First-principles data

Crystal; Case; Theory; Remark; Result
bulk diffusion of tantalum in bcc molybdenum; -; RPBE; the same calculation in r2SCAN missed its lab check; Arrhenius activation energy for diffusion, including any point-defect formation term 4.02 eV
grain boundary diffusion of N along the Σ3(112)[1-10] symmetric tilt boundary of fcc Ir; -; GGA-PBEsol; the same calculation in r2SCAN missed its lab check; "[1-10] diffusion activation energy, migration plus any defect formation 0.58 eV; [11-1] diffusion activation energy, migration plus any defect formation 1.57 eV; activation energy difference relative to bulk diffusion, along the easiest direction -1.52 eV; activation enthalpy of s·δ·Dgb relative to volume diffusion, lowest-energy direction -2.35 eV"
migration of copper in the plane of the coincidence interface between Rh(111) and the N-terminated (111) face of TiN; 16:13 surface unit cells, twist angle 13.9°, in-plane strain in TiN of -0.4% and -0.4%; r²SCAN; "this method missed its lab check; an idealized interface"; "[-101] diffusion activation energy, migration plus any defect formation 1.99 eV; [1-21] diffusion activation energy, migration plus any defect formation 1.99 eV; activation energy difference relative to bulk diffusion, along the easiest direction -1.45 eV; activation enthalpy of s·δ·Dgb relative to volume diffusion, lowest-energy direction -1.94 eV"
ruthenium diffusion along the CSL heterointerface of Rh(111) and Al-terminated α-phase Al2O3(0001); 3:1 surface unit cells, twist angle 30°, in-plane strain in Al2O3 of -2.2% and -2.2%; GGA-PBEsol; "the same calculation in r2SCAN missed its lab check; an idealized interface; not relaxed in its magnetic state; the cell's two interfaces act on each other across the thin layer"; "[-101] diffusion activation energy, migration plus any defect formation 3.37 eV; [1-21] diffusion activation energy, migration plus any defect formation 3.37 eV; activation energy difference relative to bulk diffusion, along the easiest direction -1.07 eV; activation enthalpy of s·δ·Dgb relative to volume diffusion, lowest-energy direction -1.17 eV"
interfacial diffusion of H at the Ir(111)/TaN(0001) coincidence interface with N-terminated WC-type TaN; 16:13 surface unit cells, twist angle 13.9°, in-plane strain in TaN of 2.7% and 2.7%; GGA-PBEsol; "the same calculation in r2SCAN missed its lab check; an idealized interface"; "[-101] diffusion activation energy, migration plus any defect formation 1.00 eV; [1-21] diffusion activation energy, migration plus any defect formation 1.00 eV; activation energy difference relative to bulk diffusion, along the easiest direction 0.57 eV; activation enthalpy of s·δ·Dgb relative to volume diffusion, lowest-energy direction -0.65 eV"
interfacial diffusion of S at the Cu(111)/TaN(0001) coincidence interface with N-terminated WC-type TaN; 4:3 surface unit cells, twist angle 30°, in-plane strain in TaN of -0.6% and -0.6%; RPBE; "the same calculation in r2SCAN missed its lab check; an idealized interface"; "[-101] diffusion activation energy, migration plus any defect formation 0.64 eV; [1-21] diffusion activation energy, migration plus any defect formation 0.64 eV; activation energy difference relative to bulk diffusion, along the easiest direction -0.64 eV; activation enthalpy of s·δ·Dgb relative to volume diffusion, lowest-energy direction -0.75 eV"
F diffusion along the Σ5 (001) twist grain boundary in bcc W; -; r²SCAN; this method missed its lab check; "[310] diffusion activation energy, migration plus any defect formation 0.82 eV; [-130] diffusion activation energy, migration plus any defect formation 0.82 eV; activation energy difference relative to bulk diffusion, along the easiest direction -0.14 eV; activation enthalpy of s·δ·Dgb relative to volume diffusion, lowest-energy direction -3.34 eV"
phosphorus diffusion along the CSL heterointerface of Rh(111) and O-terminated low-quartz SiO2(0001); 13:4 surface unit cells, twist angle 13.9°, in-plane strain in SiO2 of -1.5% and -1.5%; RPBE; "the same calculation in r2SCAN missed its lab check; an idealized interface; metastable, as the host can rebuild around the defect"; "[-101] diffusion activation energy, migration plus any defect formation 1.55 eV; [1-21] diffusion activation energy, migration plus any defect formation 1.55 eV; activation energy difference relative to bulk diffusion, along the easiest direction -0.36 eV; activation enthalpy of s·δ·Dgb relative to volume diffusion, lowest-energy direction -1.96 eV"
Ge diffusion along the Σ7 (21-30)[0001] symmetric tilt grain boundary in hcp Ru; -; r²SCAN; this method missed its lab check; "[0001] diffusion activation energy, migration plus any defect formation 2.27 eV; [4-510] diffusion activation energy, migration plus any defect formation 3.49 eV"
Ge diffusion within the Σ5 symmetric tilt grain boundary with (210) boundary plane and [001] tilt axis in fcc Rh; -; r²SCAN; "this method missed its lab check; may depend on the cell's width"; "[1-20] diffusion activation energy, migration plus any defect formation 2.30 eV; activation energy difference relative to bulk diffusion, along the easiest direction -1.41 eV; activation enthalpy of s·δ·Dgb relative to volume diffusion, lowest-energy direction -2.24 eV"
migration of cobalt in the plane of the coincidence interface between Ir(111) and the Ti-terminated (111) face of TiN; 16:13 surface unit cells, twist angle 13.9°, in-plane strain in TiN of 0.8% and 0.8%; RPBE; "the same calculation in r2SCAN missed its lab check; an idealized interface"; "[-101] diffusion activation energy, migration plus any defect formation 3.64 eV; [1-21] diffusion activation energy, migration plus any defect formation 3.64 eV; activation energy difference relative to bulk diffusion, along the easiest direction -0.17 eV; activation enthalpy of s·δ·Dgb relative to volume diffusion, lowest-energy direction -0.30 eV"
H diffusion along the coincidence interface between Cu (111) and Ti (0001); domain matching at 4:3 surface unit cells, 30° twist, Ti carrying strains of -0.6% and -0.6%; GGA-PBEsol; "the same calculation in r2SCAN missed its lab check; an idealized interface; the defect probably lies lower away from the interface"; "[-101] diffusion activation energy, migration plus any defect formation 0.35 eV; [1-21] diffusion activation energy, migration plus any defect formation 0.35 eV; activation energy difference relative to bulk diffusion, along the easiest direction -0.05 eV; activation enthalpy of s·δ·Dgb relative to volume diffusion, lowest-energy direction -0.70 eV"